DFT results

At the RPBE on rescaled r2SCAN geometries level, a free-standing 2.28 nm thick (100) film of Rh (Fm-3m) (12 atomic layers) (remark: this method missed its lab check on elements' work functions) shows a workfunction ϕ of 4.89 eV.
According to rev-vdW-DF2, an adlayer of atomic W on W(110) (1.14 nm² cell) (remark: lies above a mixture of thinner and denser layers in rev-vdW-DF2) has a work function of the adsorbate-covered surface at 8.8 per nm² of 4.64 eV, a Δq_Bader per adsorbate (mean, negative for electron gain) at 8.8 nm⁻² of -0.11 e, a work function of the adsorbate-covered surface at 10.5 per nm² of 4.75 eV, a Δq_Bader per adsorbate (mean, negative for electron gain) at 10.5 nm⁻² of -0.09 e, a work function of the adsorbate-covered surface at 12.3 per nm² of 4.85 eV and a Δq_Bader per adsorbate (mean, negative for electron gain) at 12.3 nm⁻² of -0.08 e.
At the r2SCAN level, a free-standing (110) nanofilm (thickness 2.32 nm) of iridium (Fm-3m) (17 atomic layers) (remark: this method missed its lab check on elements' work functions) shows a workfunction ϕ of 4.89 eV.
At the rev-vdW-DF2 level, the Ru(10-11) surface with an ethylcyclopentadienyl adlayer (1.59 nm² cell) shows a work function of the adsorbate-covered surface at 0.6 per nm² of 4.54 eV, a Δq_Bader per adsorbate (mean, negative for electron gain) at 0.6 nm⁻² of -0.51 e, a work function of the adsorbate-covered surface at 1.3 per nm² of 4.03 eV, a Δq_Bader per adsorbate (mean, negative for electron gain) at 1.3 nm⁻² of -0.58 e, a work function of the adsorbate-covered surface at 1.9 per nm² of 3.78 eV and a Δq_Bader per adsorbate (mean, negative for electron gain) at 1.9 nm⁻² of -0.61 e.
At the rev-vdW-DF2 level, an adlayer of MoCp on Mo/N-terminated β-Mo2N(001) (1.62 nm² cell) shows a work function of the adsorbate-covered surface at 0.6 per nm² of 3.97 eV, a Δq_Bader per adsorbate (mean, negative for electron gain) at 0.6 nm⁻² of 0.26 e, a work function of the adsorbate-covered surface at 1.9 per nm² of 3.59 eV, a Δq_Bader per adsorbate (mean, negative for electron gain) at 1.9 nm⁻² of 0.02 e, a work function of the adsorbate-covered surface at 3.1 per nm² of 3.55 eV and a Δq_Bader per adsorbate (mean, negative for electron gain) at 3.1 nm⁻² of 0.02 e.
At the RPBE//r2SCAN+rVV10 level, H-covered Cu(111) at a coverage of 6.1 H atoms/nm², starting from the clean surface (0.66 nm² cell) (remark: r2SCAN+rVV10 missed its lab check on level shifts) shows an electronic work function of 4.67 eV and a work function change relative to the unmodified surface of 0.00 eV.
At the r2SCAN level, an isolated [010] wire in vacuum, 0.46 nm in diameter, of platinum silicide (Pnma) (4 atoms per repeat, as Pt2Si2) (remark: this method missed its lab check on elements' work functions; the relaxation wasn't fully converged; magnetic here, unlike the bulk, perhaps spuriously) shows a workfunction ϕ of 4.42 eV.
According to rev-vdW-DF2, an adsorbed Cp layer on the Si-terminated NbSi2(10-12) surface (1.53 nm² cell) has a work function of the adsorbate-covered surface at 2.6 per nm² of 4.12 eV, a Δq_Bader per adsorbate (mean, negative for electron gain) at 2.6 nm⁻² of -0.65 e, a work function of the adsorbate-covered surface at 3.3 per nm² of 3.98 eV, a Δq_Bader per adsorbate (mean, negative for electron gain) at 3.3 nm⁻² of -0.64 e, a work function of the adsorbate-covered surface at 3.9 per nm² of 4.09 eV and a Δq_Bader per adsorbate (mean, negative for electron gain) at 3.9 nm⁻² of -0.62 e.